First-principles data

[DFT-r2SCAN] a-InGaZnO4 (cooling rate 3 K/ps), O atom (bonded to 2 Ga and 1 Zn; 2.64 Å from the defect) at an O vacancy holding one H (charge -1; as H on metal; the missing O was bonded to 2 In and 1 Ga; nearest metals Ga at 1.5 Å, In at 1.8 Å, In at 2.3 Å, Zn at 3.1 Å and Zn at 3.2 Å) (remark: such values missed their lab check; a learned potential made the glass; it may ionize in a larger cell; metals trap two of the electrons, and in HSE06 such forms are almost never as stable as charge +1): ¹⁷O C_Q = 5.39 MHz, asymmetry parameter η of the electric field gradient tensor = 0.27